Simulation summary

r2SCAN predicts that FeAu in P4/mmm has a density of 13.95 g/cm³, a mean distance to the nearest neighbour of 2.766 Å, a lattice constant a of 2.782 Å, a lattice constant c of 3.888 Å and a mean distance from the Fe site to its 12 nearest neighbours of 2.771 Å.
PBEsol predicts that rhombohedral HgPb2Sn2Te5 in R3m, No. 160 has a density of 7.949 g/cm³, a mean distance to the nearest neighbour of 3.121 Å, a lattice constant a of 4.452 Å, a lattice constant c of 54.41 Å and a mean distance from the Hg site to its 6 nearest neighbours of 3.066 Å.
PBEsol gives rhombohedral NiBr3 in R-3c, No. 167 a density of 5.583 g/cm³, a mean distance to the nearest neighbour of 2.419 Å, a lattice constant a of 6.115 Å, a lattice constant c of 16.44 Å and a mean distance from the Br site to its 2 nearest neighbours of 2.419 Å.
r2SCAN+rVV10 gives Sn2WMoSe8 in P3m1 a density of 6.877 g/cm³, a mean distance to the nearest neighbour of 2.637 Å, a lattice constant a of 3.530 Å, a lattice constant c of 25.71 Å and a mean distance from the Se site to its 3 nearest neighbours of 2.637 Å.
r2SCAN predicts that orthorhombic AlPb2NbO6 in Amm2, No. 38 has a density of 8.505 g/cm³, a mean distance to the nearest neighbour of 2.035 Å, a lattice constant a of 7.817 Å, a lattice constant b of 5.604 Å, a lattice constant c of 5.618 Å and a mean distance from the Al site to its 6 nearest neighbours of 1.966 Å.
HSE06+D3 gives CIn4Cl6O in R3m a density of 3.087 g/cm³, a mean distance to the nearest neighbour of 2.177 Å, a lattice constant a of 13.31 Å, a lattice constant c of 7.364 Å and a mean distance from the In site to its first shell of neighbours of 2.506 Å.
PBEsol predicts that cubic Sr3SnS4 in Pm-3m, No. 221 has a density of 4.074 g/cm³, a mean distance to the nearest neighbour of 2.961 Å, a lattice constant a of 5.923 Å and a mean distance from the Sr site to its 6 nearest neighbours of 2.962 Å.
r2SCAN predicts that monoclinic ZrPtNi3Pd in Cm, No. 8 (Cm atomic arrangement with 33% mixed pairs) has a density of 11.58 g/cm³, a mean distance to the nearest neighbour of 2.502 Å, a lattice constant a of 8.342 Å, a lattice constant b of 4.966 Å, a lattice constant c of 8.374 Å and a β of the conventional cell of 109.8 °.